Computed values

r2SCAN meta-GGA gives the N-Si pair (N_O–Si_In) in c-In2O3 (charge 0, C1 symmetry, local vibrational mode: the 6th highest of 7 found about its light atoms, in a phonon gap) (remark: its lab check passed, but had no case like this; the structure may be metastable in r2SCAN) a harmonic wavenumber of 278 cm-1, a harmonic wavenumber (¹⁵N in place of ¹⁴N at the defect's N) of 278 cm-1, a harmonic wavenumber (³⁰Si in place of ²⁸Si at the defect's Si) of 277 cm-1 and a harmonic wavenumber (¹⁸O in place of ¹⁶O at an O 1.72 Å from the defect's Si) of 274 cm-1.
ωB97X-D3(BJ) predicts that gaseous WO2I⁺ (singlet, cation of: iododioxotungsten) has a harmonic wavenumber (mode 1 of 6 in ascending order) of 190 cm-1, a harmonic wavenumber (mode 2 of 6 in ascending order) of 191 cm-1, a harmonic wavenumber (mode 3 of 6 in ascending order) of 268 cm-1, a harmonic wavenumber (mode 4 of 6 in ascending order) of 389 cm-1, a harmonic wavenumber (mode 5 of 6 in ascending order) of 1068 cm-1 and a harmonic wavenumber (mode 6 of 6 in ascending order) of 1125 cm-1.
RPBE at r2SCAN's lattice predicts that the Al-H pair (Al_Zr–H_i) in monoclinic ZrO2 [P21/c, no. 14] (charge 0, C1 symmetry, local vibrational mode: the 2nd highest of 2, a bend or wag of H across its bond to O) has a harmonic wavenumber (72-site cell, one k-point) of 948 cm-1.
r2SCAN meta-GGA gives the B-F pair (B_C–F_C) in 4H-SiC (4H polytype, charge +2, Cs symmetry, local vibrational mode: the 2nd highest of 2, in a phonon gap) (remark: its lab check passed, but had no case like this) a harmonic wavenumber of 711 cm-1 and a harmonic wavenumber (¹⁰B in place of ¹¹B at the defect's B) of 717 cm-1.
HSE06 at r2SCAN's lattice predicts that Pd on Si's site next to interstitial H in diamond cubic Si [Fd-3m] (charge +1, Cs symmetry, local vibrational mode: the highest of 2, mainly a stretch of Pd-H) has a harmonic wavenumber (64-site cell, one k-point) of 1526 cm-1.
rev-vdW-DF2 predicts that the band of the symmetric Si-C stretch of CH3 bonded to Si (one mode per cell) at the reacting site after the step O-H* + SiMe3(NMe2) → O-SiMe3* + HNMe2 on Ge(100)-2×1 saturated with one OH and one H per dimer (OH groups aligned on one side of the row) (1.3 nm² surface cell) (remark: the product may have lower forms) has a harmonic wavenumber of 611 cm-1.
ωB97X-D3(BJ) predicts that gaseous Ga(SH)⁻ (doublet, anion of: (sulfanyl)gallium) has a harmonic wavenumber (mode 1 of 3 in ascending order) of 276 cm-1, a harmonic wavenumber (mode 2 of 3 in ascending order) of 488 cm-1 and a harmonic wavenumber (mode 3 of 3 in ascending order) of 2727 cm-1.
HSE06 at r2SCAN's lattice predicts that the vacancy-H pair (Va_Zr–H_i) in ordered Hf0.5Zr0.5O2 [Pc, no. 7] (polar orthorhombic phase, Hf and Zr in alternate (001) planes, charge -3, C1 symmetry, local vibrational mode: the highest of 2, mainly a stretch of O-H) has a harmonic wavenumber of 3787 cm-1.
r2SCAN+rVV10 predicts that the band of the umbrella of CH3 bonded to N (3 modes per cell) at the reacting site after the step N-H* + Hf(NEtMe)4 → N-Hf(NEtMe)3* + HNEtMe on (0001)-oriented β-Si3N4 with 6.0 NH2 and 6.0 NH surface species per nm² (1.5 nm² surface cell) (remark: such values missed their lab check in r2SCAN+rVV10; the product may have lower forms) has a harmonic wavenumber (intensity-weighted mean) of 1432 cm-1.
r2SCAN+rVV10 predicts that the band of the O-H stretch of hydrogen-bonded OH bonded to Si (the higher in wavenumber of 2 such; one mode per cell) at the reacting site after the step O-H* + SiMe2(NMe2)2 → O-SiMe2(NMe2)* + HNMe2 on low-cristobalite SiO2(101) (single-silanol coverage: 4.9 nm⁻²) (1.6 nm² surface cell) (remark: such values missed their lab check in r2SCAN+rVV10; the product may have lower forms) has a harmonic wavenumber of 3554 cm-1 and a harmonic wavenumber with D in place of H of 2590 cm-1.
r2SCAN+rVV10 gives a loss peak (mostly the O-H stretch of hydrogen-bonded OH bonded to two Hf) in the infrared difference spectrum (after less before, reacting groups only, field normal to the surface, 20 cm-1 line width) of the step O-H* + ZnEt2 → O-ZnEt* + C2H6 on hydroxylated monoclinic HfO2(-111) with terminal and bridging OH densities of 2.3 and 2.3 nm⁻² respectively (1.3 nm² surface cell) (remark: such values missed their lab check in r2SCAN+rVV10; the product may have lower forms) a harmonic wavenumber of 3112 cm-1.
PBEsol at r2SCAN's lattice gives N on the O site (N_O) in sinoite (Si2N2O) (charge -1, Cs symmetry, local vibrational mode: the 2nd highest of 2, in a phonon gap) (remark: its lab check passed, but had no case like this; may lie within the host's longitudinal optical band) a harmonic wavenumber of 791 cm-1.
PBEsol at r2SCAN's lattice predicts that the H-O pair (H_i–O_i) in α-Al2O3 (charge +1, C1 symmetry, local vibrational mode: the highest of 4, mainly a stretch of O-H) (remark: rough, as the stretch pulls hard on its neighbours) has a harmonic wavenumber (80-site cell, one k-point) of 1899 cm-1.
DFT (PBEsol) predicts that the band of the Al-N stretch of NH2 bonded to Al (mixed with the motion of the slab's own bonds; the lower in wavenumber of 2 such; 2 modes per cell) at the reacting site before the step N-H* + Hf(NMe2)4 → N-Hf(NMe2)3* + HNMe2 on AlN(10-10) passivated with one NH2 group on every outermost Al and one H atom on every outermost N (0.9 nm² surface cell) has a harmonic wavenumber (intensity-weighted mean) of 694 cm-1.
HSE06 at r2SCAN's lattice gives the Mg-Si pair (Mg_Zn–Si_Ga) in InGaZnO4 [P2/m, no. 10] (Ga and Zn ordered in rows, charge +1, C1 symmetry, local vibrational mode: the 2nd highest of 4) (remark: its lab check passed, but had no case like this) a harmonic wavenumber of 854 cm-1.
r2SCAN+rVV10 predicts that the band of the scissor of NH2 bonded to Ga (mixed with the antisymmetric deformation of NH3 bonded to Ga; the highest in wavenumber of 4 such; one mode per cell) on GaN(0001) with NH2 and NH3 coadsorbed in a 3:1 ratio and occupying all top-layer Ga sites (1.0 nm² surface cell) (remark: the slab has an unscreened polarization field) has a harmonic wavenumber of 1681 cm-1 and a harmonic wavenumber with D in place of H of 1224 cm-1.
r2SCAN meta-GGA predicts that the C-H pair (C_O–H_i) in beta-Ga2O3 (charge -1, at a 3-fold site of O, Cs symmetry, local vibrational mode: the 3rd highest of 4, a bend or wag of H across its bond to C) has a harmonic wavenumber of 877 cm-1 and a harmonic wavenumber (¹³C in place of ¹²C at the defect's C) of 874 cm-1.